1. monoclinic HfO2 [P21/c], F on O's site, charge 0, spin 1/2, on the O site with 3 Hf at a mean 2.08 Å, about C1 symmetry, nucleus: Hf with 7 O at 2.06 to 2.28 Å, 3.27 Å from the atom with the most spin: DD-PBE0 on HSE06 geometries (remark: hardly checked against measurements for such a metal; the orbital term is left out, and may be large; the isotropic part lacks core polarization) A$_{iso}$(¹⁷⁷Hf) -5.85 MHz, axial part (A∥ − A$_{iso}$)/2 of the ¹⁷⁷Hf hyperfine tensor 2.42 MHz